Calculated properties

Task: estimate the DFT-r2SCAN result for In2TeSe (Fmmm) (-1.5% biaxial strain in the (010) plane).
Answer: energy relative to the unstrained cell 2.664 meV/atom and mean in-plane stress, positive in tension -0.913 GPa

Task: estimate the PET-OMAD-S+D3(BJ) (machine-learned potential) result for rhombohedral InSe (ε_[1-100] = +2%, uniaxial).
Answer: energy relative to the unstrained cell 1.705 meV/atom and uniaxial stress, positive in tension 1.015 GPa

Task: estimate the DFT (LDA) result for MnCdS2 (Cm) (+0.5% (100) biaxial strain).
Answer: net moment 0.00 μB per atom

Task: estimate the WC result for TaYN2O (P4mm) (remark: doubtful: it relaxed to a cell whose proportions differ from the given one's by over 8%).
Answer: volume 13.3 Å³ per atom

Task: estimate the DFT-r2SCAN result for Ga2In2PSb3 (R-3m).
Answer: shear modulus (Hill average) 26.39 GPa, Young's modulus (Hill average) 69.50 GPa, elastic constant C11 101.3 GPa, elastic constant C12 37.69 GPa, elastic constant C13 50.41 GPa and elastic constant C33 89.24 GPa

Task: estimate the mTASK result for C3H9In (P42/n) (P = 4.5 GPa).
Answer: hole mass (harmonic mean over directions) 1.316 m_e

Task: estimate the r2SCAN+rVV10 result for PtWS4 (R-3m).
Answer: density of states within about 0.2 eV of the Fermi level 0.191 states/eV per atom

Q: What does DFT-HSE06 give for RhYP (I41md)?
A: The density of states within about 0.2 eV of the Fermi level is 0.340 states/eV per atom.

Task: estimate the SevenNet-0 (machine-learned potential) result for Al2GeSe (I-42d).
Answer: lowest optical phonon at the zone centre (negative if imaginary) 76.99 cm⁻¹

Q: What does PET-MAD-S 1.6 (machine-learned potential) give for Ga3In2N2Sb3 (R3m)?
A: The energy of formation is 0.14 eV per atom.

Q: What does DFT-PBEsol give for MnPt4Fe5 (P4/m)?
A: The computed band gap is 0.00 eV.

Task: estimate the r2SCAN-L result for In4Pt6CaSr (P6/mmm).
Answer: computed band gap 0.00 eV